formula, symmetry, theory, remark, formation energy referenced to the Pm3̄m phases of Sc₃GaO and Bi₃GaO [meV per atom]
Bi₅Ga₂O₂Sc, I4/mmm, HSE06 hybrid DFT, doubtful: the cell and its end members may not have kept one structure, -118.6